Q: What does vdW-DF3-opt2 give for Cd3Al2O6 in I4/mmm (at a pressure of 6 GPa)?
A: The volume per atom is 11.1 Å3/atom.

Task: estimate the DFT (r2SCAN) result for Si2GeSn in Cm (under uniaxial strain of -0.5% in the [010] direction).
Answer: volume per atom 24.9 Å3/atom